Calculated properties

Task: estimate the PBEsol result for the band of the Si-O stretch of OH bonded to Si (mixed with the wag of SiH2 bonded to N and O; the lower in wavenumber of 2 such; 2 modes per cell) at the reacting site after the step O-SiMe3* + SiH2(NEt2)2 → O-SiH2(NEt2)* + SiMe3(NEt2) (earlier: SiMe3(NMe2) binds at O-H and loses NMe2 as HNMe2) on alpha-cristobalite SiO2 (101) surface carrying 4.9 × 10¹⁴ single silanols/cm² (1.6 nm² cell) (remark: the product may have lower forms).
Answer: mean length of the stretching bonds 1.641 Å

Q: What does rev-vdW-DF2 give for the band of the symmetric Si-Cl stretch of Cl bonded to Si (mixed with the Si-Si stretch of Si bonded to three Cl and Si; motion of the slab's own bonds; one mode per cell) at the reacting site after the step Si-H* + SiCl4 → Si-SiCl3* + HCl on dimerized Si(100) slab (2×1 reconstruction, one terminal H per dimer atom) (1.2 nm² cell) (remark: the product may have lower forms)?
A: The mean length of the stretching bonds is 2.067 Å.